Simulation summary

Co8Ga (I4/mmm) was studied in DFT-r2SCAN, where its maximum magnetic moment on an individual atom equals 1.87 μB, its saturation magnetization equals 1.63 T, its modulus of the electron spin polarization P(EF) equals 52 % and its energetic preference for ferromagnetism over the lowest-lying alternative ordering equals 193 meV per magnetic atom.

Within r2SCAN+rVV10, the (1 1 2) facet of V5Ge3 (I4/mcm, No. 140) is found to have a γ_surf of 2.18 J/m^2.

Within DFT-r2SCAN, TcCr7 (R-3m, No. 166) is found to have a compression modulus of 137 GPa.

GaLa3O6 (Cmc21, No. 36) (gap: HSE06) was studied in the Bethe-Salpeter equation (on r2SCAN's bands), where its Eb^BSE (lowest singlet exciton) equals 0.691 eV, its first bright exciton energy above S1 equals 103 meV, its energy of the first non-dark singlet exciton relative to the lowest singlet equals 90 meV, its total oscillator strength f_tot of the first bright exciton equals 0.32 per nm³, its f_osc (first bright exciton, optimal polarization) equals 1.0 per nm³ and its exciton singlet–triplet splitting equals 116.7 meV.

Within r2SCAN+U, NiAg2GeO4 (P2/m, No. 10) is found to have a formation energy of -1.17 eV/atom.

Tl3AsSe3 (R3m, No. 160) was studied in DFT-r2SCAN, where its electronic contribution to the dielectric constant from r2SCAN equals 10.55.

Ba3NaO (Amm2, No. 38) was studied in DFT-r2SCAN, where its volume per atom equals 47.2 Å³/atom.

Within r2SCAN+rVV10, the (0 0 1) facet of barite-type PbSO4 (remark: about 1.1 eV less on a face of like energy) is found to have an electron affinity Eea calculated with a semilocal XC functional of 3.02 eV and a semilocal IP of 7.74 eV.

Within DFT-r2SCAN, the (110) surface of SrV3O6 (Immm) is found to have a non-dissociative H2 adsorption energy with the r2SCAN functional of -0.11 eV.

Within r2SCAN+rVV10, the (10-10) surface of Ti3Cr2Ge3 (P63/mcm) (no spin) is found to have a workfunction of 4.98 eV.

As measured, In0.25Ga0.75Sb (alloy, F-43m) has a band gap of 0.5 eV (polycrystal, 300 K, electrical and optical). Within DFT-HSE06, ordered In0.25Ga0.75Sb (P-43m, No. 215) is found to have a computed VBM–CBM gap of 0.53 eV.

Na2Mg(CO3)2 (R-3) was studied in DFT-HSE06, where its computed VBM–CBM gap equals 6.59 eV.

MnYSi (Pnma, No. 62) was studied in DFT-r2SCAN, where its shear modulus μ equals 58 GPa and its modulus of elasticity in tension equals 142 GPa.

Within r2SCAN+rVV10, Ag3GdBr6 (C2, No. 5) is found to have a volume per atom of 28.0 Å³/atom.

Within DFT-r2SCAN, HfZrN2 (R-3m) is found to have an elongation of the equilibrium morphology of 1, a flatness of the minimum-surface-energy crystal shape of 1, a percentage area of the main crystallographic form in the equilibrium habit of 99 %, a weighted surface energy γ̄ (Wulff shape) of 1.623 J/m^2 and an E_f of a 5 nm nanoparticle of -1.742 eV/atom.

A dilute Cu solute in Ir3Co4 (Immm, No. 71) was studied in DFT-r2SCAN, where its solution energy of Cu relative to its pure element equals 0.09 eV, its ΔH_sol(Cu) at saturation equals 0.09 eV, its relaxation volume of the Cu solute equals -2.4 Å^3 and its excess of the dissolution enthalpy at saturation over its element-referenced value equals 0.00 eV.

Co6MgGe6 (P6/mmm, No. 191) was studied in DFT-r2SCAN, where its magnetization M equals 0.00 Bohr magnetons per atom.

Within r2SCAN+rVV10, FeB-type LaSi is found to have a maximum magnetic moment on an individual atom of 0.08 μB, a saturation magnetization of 0.00 T, a modulus of the electron spin polarization P(EF) of 0.00 % and an energetic preference for ferromagnetism over the lowest-lying alternative ordering of -7 meV per magnetic atom.

PrBi7Zr6O24 (P1) was studied in DFT-PBEsol, where its f → unoccupied band transition energy within Hubbard-I equals 5.6 eV.

geikielite (TiMgO3) (R-3, No. 148) was studied in DFT-r2SCAN, where its splitting between the lowest and next conduction bands at the conduction band minimum equals 0.26 eV, its minimum VB1–VB2 splitting over states near the VBM equals 0.00 eV, its effective hole mass mh* along the direction of smallest mass equals 3.81 mₑ, its mh* along the heaviest direction equals 5.10 mₑ, its depth of the highest opposite-spin valence state below the valence band maximum equals 0.00 eV and its splitting between the top two valence bands at the VBM equals 0.27 eV.

Within r2SCAN+rVV10, the (1 1 2) facet of ZnNd2Sb4 (P-4m2, No. 115) is found to have a γ_surf of 0.88 J/m^2.

Ag8Al7TaO16 (P-3m1) was studied in DFT-r2SCAN, where its shear modulus μ equals 49 GPa and its modulus of elasticity in tension equals 131 GPa.

Within DFT-r2SCAN, Ga6Fe6Zr (Immm, No. 71) is found to have an elongation of the equilibrium morphology of 1.01, a flatness of the minimum-surface-energy crystal shape of 1.02, a percentage area of the main crystallographic form in the equilibrium habit of 21 %, a weighted surface energy γ̄ (Wulff shape) of 1.858 J/m^2, an E_f of a 5 nm nanoparticle of -0.070 eV/atom and a sphericity Ψ of the equilibrium particle shape of 0.96.

Experiment gives BaS (Fm-3m) a smallest direct gap of 3.94 eV (NaCl structure, 2 K, at X). Within evGW0 from r2SCAN, rock-salt BaS (Fm-3m) is found to have a minimum direct band gap (evGW0) of 4.23 eV.

Within DFT-r2SCAN, the (01-11) surface of Sr2H2Te (P-3m1) is found to have a γ_surf of 0.28 J/m^2.

Within DFT-r2SCAN, the (1 1 1) facet of ZnTi6Sb (Pm-3, No. 200) is found to have a workfunction of 3.62 eV.

In4Ni2Tm5 (Pbam, No. 55) was studied in DFT-r2SCAN (remark: 4f levels left out), where its computed VBM–CBM gap equals 0.00 eV.

Ti2ZnN (P63/mmc) was studied in the RPA on formation and cohesion (on r2SCAN's orbitals), where its cohesive energy in the random-phase approximation equals 4.80 eV/atom.

The (321) surface of Ca4Hg3Sb (Im-3m) was studied in DFT-r2SCAN, where its γ_surf equals 0.68 J/m^2.

The (0 0 1) facet of Cu3BaO4 (Cmmm, No. 65) (slab: large) was studied in RPBE (remark: relaxed again to a volume 9% larger than its try's), where its ΔE_ads(OH) at the RPBE level equals -0.06 eV, its ΔE_ads(OOH) at the RPBE level equals 3.20 eV and its E_ads(OH) − E_ads(OOH) (RPBE) equals -3.259 eV.

AlCu2BTe4 (I-4, No. 82) was studied in HSE06 with spin-orbit coupling where it matters, averaged at 300 K, over all directions, where its avg. mh* at the HSE06 level equals 0.44 mₑ.

SmCuP2 (I4/mmm) was studied in DFT-r2SCAN, where its shear modulus μ equals 70 GPa and its modulus of elasticity in tension equals 173 GPa.